MACE-MPA-0 (machine-learned potential) predicts that Co3Cu2Ho (P6/mmm) has a ΔE_f of -0.11 eV/atom.
DFT (LDA) predicts that PtSe2Te2V (P3m1) (remark: doubtful: it includes the strain energy of another functional's geometry) has a ΔE_f of -0.38 eV/atom.
BEEF-vdW predicts that Co3PdGe4 (C2/m) (remark: doubtful: it includes the strain energy of another functional's geometry) has a ΔE_f of -0.14 eV/atom.
DFT (r2SCAN) predicts that CrPt12Zn3 (P4/mmm) (remark: doubtful: it includes the strain energy of another functional's geometry) has a ΔE_f of -0.36 eV/atom.
MACE-MPA-0 (machine-learned potential) predicts that Ag2BiCs4P (Amm2) has a ΔE_f of -0.29 eV/atom.
optPBE-vdW predicts that GePd4 (P-1) (remark: doubtful: it includes the strain energy of another functional's geometry) has a ΔE_f of -0.28 eV/atom.
SOGGA gives SrGeBr6 (R-3m) a ΔE_f of -1.19 eV/atom.
MACE-MPA-0 (machine-learned potential) gives PdPt5Ge3 (Amm2) a ΔE_f of -0.40 eV/atom.